DFT results

## CrTi3Te6 in C2/m
r²SCAN results
magnetic moment: 0.04 μB per atom